ωB97M-V//r2SCAN+rVV10 predicts that the reaction O-H* + Ru(cymene)(chd) → O-Ru(chd)(cymene·H)* (Ru(cymene)(chd) = (1,3-cyclohexadiene)(p-cymene)ruthenium) at a full inhibitor layer of (dimethylamino)trimethylsilane (bound by SiMe3(NMe2) + H* → SiC3H9* + C2H7N; 2.8 per nm²), less one molecule per cell, on OH-terminated amorphous SiO$_2$ (4.1 OH nm⁻²) (supercell area of 1.45 nm²) (remark: not checked against measurements; one patch of a glass that a learned potential made; the slab has a lower form) has an E$_{TS}$ − E(separated reactants) of 1.69 eV, a reaction barrier from the adsorbed state of 2.75 eV, a TS energy on the inhibited surface relative to that on the uninhibited surface, each at its best site of 1.16 eV and a final-state energy with products adsorbed, relative to reactants at infinite separation of 0.24 eV.